DFT results

CuBaP (P63/mmc)
functional: HSEsol
remark: doubtful
computed energy band gap: 0.2 eV

TaZr3C2N2 (R-3m), +3% biaxial strain in the (0001) plane
functional: PBEsol
volume per atom: 12 Å3/atom

Y2S2Te (P-3m1)
functional: PBEsol
CBM effective mass: 0.60 m_e

Pb4SrS5 (Immm)
functional: GAM
harmonic mean of the directional hole effective masses: 0.299 m_e

Nb2Pd (I4/mcm)
functional: LDA (VWN)
density of states within about 0.2 eV of the Fermi energy: 1.138 states/eV per atom

Li2BaZrO4 (I-42m)
functional: PBEsol
remark: without LO-TO splitting
ω_max(Γ): 665 1/cm

ordered Mg0.4Zn0.6Se0.8Te0.2 (R3m), -3.6% uniaxial strain along [1-100]
functional: SevenNet-l3i5 (machine-learned potential)
remark: without LO-TO splitting
ω_max(Γ): 301 1/cm

MgPb3S4 (C2/m)
functional: DD-r2SCANH
computed E_g (direct): 1.890 eV